DFT results

When gaseous C6F5⁺ (singlet, cation of: pentafluorophenyl radical) is calculated with ωB97X-D3(BJ) (remark: a ground state's spin is unsure), the shortest distance between two bonded carbon atoms is 1.365 Å, the longest bond distance R(C–C) is 1.456 Å, the shortest bond distance r(C–F) is 1.290 Å and the longest bonded C–F distance is 1.309 Å.

We ran ωB97X-D3(BJ) on gaseous nBu⁻ (singlet, anion of: butyl radical) (remark: the ion is at best metastable) and found that its shortest distance between two bonded carbon atoms is 1.527 Å, its longest bond distance R(C–C) is 1.540 Å, its shortest bond distance r(C–H) is 1.102 Å and its longest bonded C–H distance is 1.129 Å.